- hexagonal Pd₃Ge₂ (P6̄m2): PBE (remark: doubtful: it includes the strain energy of another functional's geometry) formation energy -0.22 eV/atom
- orthorhombic BaCuCoAs₂ (F222): PBEsol formation energy -0.54 eV/atom
- cubic Na₂AgSbBr₆ (Fm3̄m): SevenNet-l3i5 (machine-learned potential) formation energy -0.89 eV/atom
- orthorhombic Ce₂GaSb₄As (Cmmm): PET-OMat-S (machine-learned potential) formation energy -0.56 eV/atom
- monoclinic Sc₅In₂N₇ (C2/m), C2/m order with 33% unlike pairs: r²SCAN formation energy -1.52 eV/atom
- orthorhombic SnAl₃ (Cmmm): PET-OMat-S (machine-learned potential) formation energy 0.15 eV/atom
- hexagonal Hf₃Co₃GeSi₂ (P6̄2m): r²SCAN (remark: doubtful: it includes the strain energy of another functional's geometry) formation energy -0.70 eV/atom
- tetragonal TiCo₂Al₂ (I4/mmm): PET-OMat-S (machine-learned potential) formation energy -0.33 eV/atom
- hexagonal Tm₅Cr₂₁B₄ (P6/mmm): PBE formation energy 0.10 eV/atom
- rhombohedral InSc₃O₆ (R3): LDA (remark: doubtful: it includes the strain energy of another functional's geometry) formation energy -3.37 eV/atom
- trigonal PdPtSbSn (P3m1): PET-OMAD-S (machine-learned potential) formation energy -0.51 eV/atom
- SiGe3 (P-4m2): revPBE formation energy 0.02 eV/atom